r²SCAN+rVV10 gives the (0001) surface of SnSe2 [R-3m] (ending in Se over Sn, from the bulk band edges) a conduction band minimum below the vacuum level of 5.70 eV. In experiments on SnSe2 (P-3m1), the electron affinity is 5.18 eV (n-type). r2SCAN predicts that the (110) RhScTe surface [F-43m, #216] (terminated by RhScTe over RhScTe, from the bulk band edges) has a conduction band minimum below the vacuum level of 2.76 eV. r²SCAN+U gives the (01-12) MoO<sub>6</sub>V<sub>3</sub> surface [R3, #146] (terminated by O over O and 2 V, from the bulk band edges) a conduction band minimum below the vacuum level of 3.37 eV. HSE06 predicts that the (001) SbScTe<sub>3</sub> surface [Pnma, #62] (terminated by Te over Sb, from the bulk band edges) has a conduction band minimum below the vacuum level of 4.09 eV. r2SCAN gives the (100) CrGeRu<sub>2</sub> surface [Fm-3m, #225] (terminated by 2 Ru over CrGe, from the bulk band edges) a conduction band minimum below the vacuum level of 3.51 eV. HSE06 predicts that the (001) BaH<sub>8</sub>Mg<sub>2</sub>Os surface [P4<sub>2</sub>/mmc, #131] (terminated by a half layer of BaH<sub>2</sub> over H, from the bulk band edges) has a conduction band minimum below the vacuum level of 1.36 eV. HSE06 predicts that the (102) BaCdFSb surface [P4/nmm, #129] (terminated by CdF over Sb, from the bulk band edges) has a conduction band minimum below the vacuum level of 2.84 eV. r2SCAN gives the (001) Ba<sub>2</sub>N<sub>3</sub>V surface [Cmce, #64] (terminated by N over Ba, from the bulk band edges) a conduction band minimum below the vacuum level of 1.82 eV. r2SCAN gives the (110) AuKS<sub>5</sub> surface [Ibam, #72] (terminated by 2 S over a half layer of K and S, from the bulk band edges) a conduction band minimum below the vacuum level of 3.17 eV. r²SCAN+rVV10 gives the (110) ordered SrSe<sub>0.5</sub>S<sub>0.5</sub> surface [P4/mmm, #123] (terminated by Sr<sub>2</sub>SeS over Sr<sub>2</sub>SeS, from the bulk band edges) a conduction band minimum below the vacuum level of 2.14 eV. HSE06 gives the (100) inverse trirutile Cr<sub>2</sub>O<sub>6</sub>W surface (terminated by 3 O over Cr<sub>2</sub>W, from the bulk band edges) a conduction band minimum below the vacuum level of 5.69 eV. HSE06 gives the (100) Pb<sub>7</sub>SnTe<sub>8</sub> surface [Fm-3m, #225] (terminated by Pb<sub>3</sub>SnTe<sub>4</sub> over Pb<sub>4</sub>Te<sub>4</sub>, from the bulk band edges) a conduction band minimum below the vacuum level of 3.64 eV. HSE06 gives the (112) surface of BaSr2AlO4F [I4/mcm] (ending in half a plane of Al2F2 over O, from the bulk band edges) a conduction band minimum below the vacuum level of -0.46 eV. HSE06 gives the (100) ordered BeTe<sub>0.5</sub>Se<sub>0.5</sub> surface [P-4m2, #115] (terminated by BeSe over BeTe, from the bulk band edges) a conduction band minimum below the vacuum level of 3.09 eV. HSE06 gives the (0001) BrCa<sub>2</sub>N surface [R-3m, #166] (terminated by a half layer of Br over Ca, from the bulk band edges) a conduction band minimum below the vacuum level of 2.68 eV. r2SCAN predicts that the (0001) NZP-type CdO<sub>24</sub>P<sub>6</sub>Zr<sub>4</sub> surface (terminated by Zr over 3 O, from the bulk band edges) has a conduction band minimum below the vacuum level of 3.00 eV. HSE06 gives the (001) B<sub>8</sub>Bi<sub>2</sub>O<sub>15</sub> surface [P-1, #2] (terminated by O over BiB<sub>2</sub>O<sub>2</sub>, from the bulk band edges) a conduction band minimum below the vacuum level of 0.07 eV. HSE06 predicts that the (10-11) Ba<sub>3</sub>InLaO<sub>6</sub> surface [R-3c, #167] (terminated by a half layer of BaLa over O, from the bulk band edges) has a conduction band minimum below the vacuum level of -0.75 eV. r²SCAN+rVV10 predicts that the (241) Ca<sub>3</sub>MgTe<sub>4</sub> surface [Cmmm, #65] (terminated by Ca<sub>2</sub>Te<sub>2</sub> (out of Ca<sub>3</sub>MgTe<sub>4</sub>) over Ca<sub>3</sub>MgTe<sub>4</sub>, from the bulk band edges) has a conduction band minimum below the vacuum level of 2.55 eV. r2SCAN predicts that the (103) surface of AgCuCdSiSe4 [I-4] (ending in Ag over Se, from the bulk band edges) has a conduction band minimum below the vacuum level of 4.55 eV. r²SCAN+U predicts that the (110) LaMoO<sub>4</sub> surface [Cmcm, #63] (terminated by 2 O over Mo, from the bulk band edges) has a conduction band minimum below the vacuum level of 3.71 eV. r²SCAN+U+rVV10 predicts that the (10-2) C<sub>4</sub>H<sub>6</sub>Mn<sub>2</sub>O<sub>6</sub> surface [P2<sub>1</sub>/c, #14] (terminated by H over O, from the bulk band edges) has a conduction band minimum below the vacuum level of 1.67 eV. r2SCAN predicts that the (001) Na<sub>6</sub>(PO<sub>4</sub>)<sub>2</sub>·H<sub>2</sub>O surface [C2/c, #15] (terminated by O over Na, from the bulk band edges) has a conduction band minimum below the vacuum level of 0.31 eV. r²SCAN+U predicts that the (001) surface of Ba2MnO3 [C2/c] (ending in O over Ba, from the bulk band edges) has a conduction band minimum below the vacuum level of 0.83 eV. HSE06 gives the (110) NiSi<sub>64</sub> surface [P-43m, #215] (terminated by NiSi<sub>16</sub> over 16 Si, from the bulk band edges) a conduction band minimum below the vacuum level of 4.15 eV. HSE06 gives the (110) MnO<sub>4</sub>SiZn surface [Cmcm, #63] (terminated by a half layer of Mn over 3 O, from the bulk band edges) a conduction band minimum below the vacuum level of 1.74 eV. HSE06 predicts that the (010) Al<sub>5</sub>N<sub>3</sub>O<sub>3</sub> surface [Pmm2, #25] (terminated by AlN over O, from the bulk band edges) has a conduction band minimum below the vacuum level of 1.38 eV. HSE06 gives the (210) ordered In<sub>0.25</sub>Ga<sub>0.75</sub>As surface [P-43m, #215] (terminated by In (out of InGa) over As, a half layer of Ga and As, from the bulk band edges) a conduction band minimum below the vacuum level of 3.71 eV. r2SCAN predicts that the (20-1) ordered CuAlTe<sub>0.5</sub>Se<sub>1.5</sub> surface [C2, #5] (terminated by Se over Al, from the bulk band edges) has a conduction band minimum below the vacuum level of 3.95 eV. HSE06 gives the (01-1) AgF<sub>6</sub>Pd surface [P-1, #2] (terminated by F over F and F, from the bulk band edges) a conduction band minimum below the vacuum level of 7.32 eV. HSE06 predicts that the (010) BiKO<sub>2</sub> surface [C2/c, #15] (terminated by K over Bi, from the bulk band edges) has a conduction band minimum below the vacuum level of 1.61 eV. HSE06 gives the (311) BiCa<sub>2</sub>O<sub>4</sub> surface [Fd-3m, #227] (terminated by O (out of 4 O) over a half layer of Ca, 3 O (out of 4 O) and Bi, from the bulk band edges) a conduction band minimum below the vacuum level of 3.82 eV.